Calculated properties

CaHSBr (P63mc), (11-20) surface, 4.3 Å film by PBEsol -> electron affinity χ 2.6 eV
CsBeBr3(010) surface (No. 36), 21.4-Å-thick slab by N12-SX (remark: doubtful: the cells may differ in a second way, such as a distortion that only some of them made, so their differences needn't come from the stated change) -> electron affinity χ 1.3 eV
Al2Te5 (No. 12), 2D form, number of layers: 1 by vdW-DF-C09 -> electron affinity χ 3.5 eV
SrGaAlSe4 (P4/nbm), (101) surface, 4.8 Å film by PBEsol -> electron affinity χ 3.3 eV
Bi2Sb2S3Se3, neutral Se vacancy (next to 3 Bi and 2 Sb) in a sheet, 30-atom simulation cell by HISS -> electron affinity χ 4.2 eV
Mg2CdHgTe4 (P3m1), (11-20) surface, 4.6 Å film by SOGGA -> electron affinity χ 3.3 eV
Al5P2As2Sb (Cm), (010) surface, 4.0 Å film by optB86b-vdW -> electron affinity χ 3.8 eV
Ga3Al2P4Sb(11-20) surface (No. 160), 3.9-Å-thick slab by r2SCAN+SOC -> electron affinity χ 3.6 eV
Sr2MgBi2(110) surface (No. 36), 4.7-Å-thick slab by PBEsol -> electron affinity χ 2.8 eV
Ba2Se3 (Cmc21), (010) surface, 13.2 Å film by PBEsol -> electron affinity χ 2.9 eV
In2Ga2N3As(11-20) surface (No. 160), 5.3-Å-thick slab by rev-vdW-DF2 -> electron affinity χ 4.9 eV
BiInSe3 (Pnma), (010) surface, 4.1 Å film by r2SCAN -> electron affinity χ 4.3 eV
MgPbBr4 (No. 10), 2D form, number of layers: 1 by HISS -> electron affinity χ 3.4 eV
Pb2CdTe3(001) surface (No. 71), 13.2-Å-thick slab by HSE06 -> electron affinity χ 3.8 eV
Sn2HfSiO6 (R3), sheet, 4 layers by HSEsol (remark: doubtful) -> electron affinity χ 2.2 eV
SrCuInSe3(010) surface (No. 11), 4.0-Å-thick slab by HISS+SOC -> electron affinity χ 3.2 eV
AlNbO4(001) surface (No. 13), 4.9-Å-thick slab by LDA -> electron affinity χ 4.6 eV
TiGeTe6 (C2/m), sheet, 2 layers by r2SCAN+rVV10 -> electron affinity χ 4.4 eV
Tl2ZnSiTe4(100) surface (No. 121), 12.5-Å-thick slab by r2SCAN -> electron affinity χ 4.6 eV
CsKSiH6(110) surface (No. 216), 11.4-Å-thick slab by PBEsol+D3(BJ) -> electron affinity χ 1.9 eV
La2PdO2(100) surface (No. 139), 7.9-Å-thick slab by HSE06 -> electron affinity χ 2.2 eV
CrI3, sheet by mBEEF -> electron affinity χ 4.8 eV
InBr2(001) surface (No. 52), 10.3-Å-thick slab by HSE06 -> electron affinity χ 3.4 eV
BaWN3(010) surface (No. 12), 7.7-Å-thick slab by r2SCAN+D3(BJ)+SOC -> electron affinity χ 1.7 eV
In2TeSe (No. 164), 2D form, 2-layer-thick film by HSE06+D3(BJ) -> electron affinity χ 4.4 eV
Sn3S5Se (P31m), sheet, 1 layer by LDA (remark: doubtful) -> electron affinity χ 5.3 eV
Sb2Te5, 2D form by r2SCAN -> electron affinity χ 4.3 eV
Zr5Te4(001) surface (No. 87), 3.8-Å-thick slab by HISS -> electron affinity χ 3.5 eV
InAlS2(010) surface (No. 46), 4.5-Å-thick slab by HISS -> electron affinity χ 3.2 eV
KBiSeTe(11-20) surface (No. 160), 6.6-Å-thick slab by HSE06 -> electron affinity χ 3.2 eV
GaAlN2, thin film exposing the (010) face, t ≈ 8 Å, outermost Ga atoms replaced with In by TASK -> electron affinity χ 1.0 eV
InRhO3 (Pnma), (100) surface, 10.8 Å film by r2SCAN -> electron affinity χ 4.6 eV